First-principles data

formula  space group  method  magnetization M [μB per atom]
O5Ta2  Immm, No. 71  HSE  0.00
Ac2SeSi  I4_1/amd, No. 141  r²SCAN  0.00
Hf8PS7Si8  P4mm, No. 99  r²SCAN  0.00
Sc2SnO  Pnma  r²SCAN  0.09
Ag15Co15InO38Pt2Sb  P3, No. 143  r²SCAN+U+rVV10  0.00
PbTa2O7  C2/c  r²SCAN  0.00
Hf2KS4  Pnma, No. 62  r²SCAN  0.00
SrTh3Al8  Pmmn  r²SCAN  0.00